{"formula": "H2 interstitial in amorphous Ga2O3", "case": "relative to H2 in the gas phase, Fermi level at the CBM, averaged over positions next to voids", "xc": "HISS", "remark": "a learned potential made the glass; not checked against measurements", "ΔE_f of undissociated H2 in the 0 charge state [eV]": 0.17}
{"formula": "β-Si3N4", "case": "C(Si)–H(i) center, total magnetization (μB): 1 for q = 0, 0 for q = -1, metastable minimum for q = 0", "xc": "DD-r2SCAN", "remark": "it has rearranged away from the named sites; one charge is never the lowest (negative U); such barriers missed their lab check, and real ones can be far lower", "Marcus-theory energy barrier to hole capture, initial charge -1 [eV]": 0.51}
{"formula": "gas-phase ligand exchange ScCp3 + Al(CH3)3 → Sc(CH3)Cp2 + Al(CH3)2Cp", "xc": "ωB97X-D3(BJ)", "length of the newly formed Sc–C bond in the first product [Å]": 2.22, "Mayer bond order of the new Sc-C bond in the first product": 1.03, "Hirshfeld charge of Sc in the first product [e]": 0.47, "interatomic distance R(Al-C) of the newly created bond in the second product [Å]": 2.26, "second-product Mayer bond order for the newly created Al–C bond": 1.88, "q(Al) (Hirshfeld, second product) [e]": 0.50}
{"formula": "Cu atom inserted into amorphous La2Hf2O7", "case": "E_F = (E_VBM + E_CBM)/2", "xc": "r²SCAN", "remark": "not checked against measurements; a learned potential made the glass", "q of the most stable charge state [e]": 1}
{"formula": "α-quartz SiO2", "case": "C(O) defect, charge +1, spin 1/2, about C1 symmetry, nucleus: Si with 4 O at 1.59 to 1.67 Å, 2.84 Å from the atom with the most spin", "xc": "HSE", "remark": "this charge is never the stable one", "Voronoi atomic spin population ρ [electrons]": 0.008, "atomic p spin population ρ_p (PAW sphere) [electrons]": 0.001, "N_d↑ − N_d↓ in the atom's PAW sphere [electrons]": 0.004}
{"formula": "otherwise H-covered Si(001)-2×1", "case": "reaction Cl* + H* → HCl(g) (recombinative desorption) at the two atoms of one dimer (Si-Cl and C-H), 2.36 nm² cell", "xc": "transition-state theory on rev-vdW-DF2//r2SCAN+rVV10", "remark": "r2SCAN+rVV10 missed its lab check on barriers; a lower path may exist; the products lie above the transition state", "log10(k/s⁻¹) at 400 °C": -5.2, "log10(k/s⁻¹) at 600 °C": -0.7, "log10(k/s⁻¹) at 800 °C": 2.1, "log10(k/s⁻¹) at 1000 °C": 4.0}
{"formula": "O vacancy with 2 H added, near the interface between amorphous SiO2 and the amorphous InGaZnO4 beneath it (model 2)", "case": "a-InGaZnO4 side of interface 2, d = 1.3 Å", "xc": "HSE", "remark": "one site in one model; a lower structure may be missing; not checked against measurements", "total energy gain from adding 2 free H atoms, charge state +2 throughout [eV]": 5.63, "energy required to remove 2 H as free atoms, with E_F at the CBM of amorphous InGaZnO4 [eV]": 5.63}
{"formula": "hydrogenated amorphous SiCN with 21 atomic percent hydrogen (simulated as Si46N32C26H28)", "case": "reaction Si-N + H2O → Si-OH + H-N of one molecule with one Si-N bond, at one 1.79 Å bond picked for a low transition state and for a low product, with the attacked Si bonded to 1 H and 3 N, and the leaving N to 3 Si at angles of 89° and 120° to the bond", "xc": "transition-state theory on r2SCAN+rVV10", "remark": "not checked against measurements; the glass is a bond-switching model; this glass's gap and easiest reactions may be those of defects; the highest of 2 saddles; no tunnelling or back reaction", "common logarithm of the rate constant in s⁻¹ at T = 400 °C, given a molecule neighboring the bond": 3.8, "common logarithm of the rate per bond in s⁻¹ at sorption equilibrium with 1 bar of gas at 400 °C": 1.9, "common logarithm of the rate constant in s⁻¹ at T = 900 °C, given a molecule neighboring the bond": 7.0, "common logarithm of the rate per bond in s⁻¹ at sorption equilibrium with 1 bar of gas at 900 °C": 3.3}
{"formula": "Rh", "sg": "Fm-3m", "case": "migration of the Mo(Rh)–V(Rh) pair, path: the lowest for long-range travel", "xc": "r²SCAN", "remark": "the same calculation in PBEsol missed its lab check", "ΔP_min, lowest principal value of the transition-state elastic dipole tensor less the orientational average of the ground-state one (P > 0 for expansion) [eV]": 0.1, "middle principal value of the elastic dipole difference between the transition state and the orientational average of the ground state, positive for expansion [eV]": 0.9, "largest principal value of the saddle-point elastic dipole tensor relative to the orientationally averaged ground-state dipole tensor (positive for lattice expansion) [eV]": 10.7}
{"formula": "HF2⁻-induced rupture of the Ge–Ge bond in the model germanium cluster GeH2(GeH3)-GeH3 in water with NH4⁺ present", "case": "reactants plus 3 explicit H2O, preformed etchant complex conc. 1 M, direct non-adduct route", "xc": "r2SCAN-D4/SMD//B3LYP-D4", "remark": "this method missed its lab check; in ωB97M-V/SMD it lies below a neighboring minimum, so is no barrier from that side", "Gibbs free energy of TS3 (H transfer) relative to the separated reactants at 25 °C [kJ mol⁻¹]": 141.6}
{"formula": "amorphous InGaZnO4 of low density (4.75 g/cm³)", "case": "Zn atom (bonded to 4 O at 1.91 to 2.12 Å), defect-free, quenched sample 6", "xc": "HSE06 on r2SCAN geometries", "remark": "such values missed their lab check; a learned potential made the glass; the sign means little, as η is near 1", "⁶⁷Zn quadrupole coupling constant (C_Q) [MHz]": -26.7}
{"formula": "cuprite (Cu2O)", "case": "interstitial lithium (Li(i)) diffusion, path: the lowest for long-range travel, charge +1", "xc": "GGA-PBEsol", "remark": "not checked against measurements", "E_m [eV]": 0.11, "migration volume (positive if pressure raises the barrier) [Å^3]": 3.6, "dE_m/dε for in-plane biaxial strain, (001) plane (ε > 0 in tension, min. over orientations) [meV/%]": -15, "biaxial strain sensitivity of the activation energy for migration, (001) plane, tension positive, signed maximum over orientations [meV/%]": 1, "lower limit over orientations of the slope of hopping barrier versus tensile strain, uniaxial loading along [110] [meV/%]": -30, "maximum strain derivative of the migration barrier over orientations, uniaxial stress along [110] (tensile strain positive) [meV/%]": 25}